| formula | space group | case | method | work of adhesion to Mg(0001) (PBEsol) [J/m2] | ratio of work of adhesion to work of cohesion for the interface with Mg(0001) (DFT-PBEsol) |
|---|---|---|---|---|---|
| ThCuAs2 | P4/nmm, No. 129 | partner: Mg(0001), face: (1 1 0) | GGA-PBEsol | 1.70 | 1.354 |